Simulation summary

## triclinic Pb$_5$SnS$_3$Se$_3$ in P1, #1, P dopant on a S site (P$_{S}$) (next to 5 Pb and 1 Sn), substitution level 1/6
SCAN results
remark: doubtful: it includes the strain energy of another functional's geometry
ΔE$_{sub}$: 1.62 eV

## tetragonal Ag$_2$PdH$_4$ in I4/mmm, #139
SevenNet-0 (machine-learned potential) results
remark: doubtful: it relaxed to a cell whose proportions differ from the given one's by over 8%
heat of formation: 0.09 eV atom⁻¹

## triclinic LuAgV$_4$O$_{12}$ in P$\bar{1}$, #2, neutral O vacancy defect (Va$_{O}$) (site 6 of 6), supercell of 36 atoms
DFT (PBEsol) results
remark: doubtful
largest local magnetic moment (spin contribution): 0.977 Bohr magnetons

## trigonal AlB$_2$P$_2$As in P3m1, #156, (11$\bar{2}$0) face, film thickness 7.0 Å
PBE+D3(BJ) results
remark: doubtful: it includes the strain energy of another functional's geometry
surface formation energy: 1.24 J m-2